Calculated properties

amorphous In-Ga-Zn-O (In:Ga:Zn = 3:1:2), Zn atom (bonded to 4 O; 2.70 Å from the defect) at interstitial H (charge -1; as a hydroxyl; nearest metals In at 2.4 Å, In at 2.5 Å, Ga at 2.6 Å, Zn at 2.7 Å and Zn at 2.8 Å)
functional: HSE06 on r²SCAN geometries
remark: such values missed their lab check; a learned potential made the glass; metals trap two of the electrons, and in HSE06 such forms are almost never as stable as charge +1; the sign means little, as η is near 1
quadrupole coupling C_Q of ⁶⁷Zn: -19.9 MHz